Crystal  Space group  Method  Result
Ag4Au4Te  I4/mmm  r2SCAN  V_zz at the Au nucleus 1.91 ×10²¹ V/m²; EFG asymmetry (Au) 0.58; magnitude of the Au quadrupole coupling constant 25.3 MHz; frequency of the uppermost Au NQR line 13.3 MHz
Ti3Mn2Ir  P4/mmm  r2SCAN  V_zz at the Ir nucleus -10.6 ×10²¹ V/m²; EFG asymmetry (Ir) 0.00
MnNi9Si2  P4/mmm  r2SCAN with spin–orbit coupling  orbital moment of Mn for c-axis magnetisation 0.013 Bohr magnetons; Mn orbital magnetic moment (spin quantization axis along a) 0.014 Bohr magnetons
CaAu4Al4  P42/nmc  r2SCAN  magnitude of the Au quadrupole coupling constant 248 MHz; frequency of the uppermost Au NQR line 124 MHz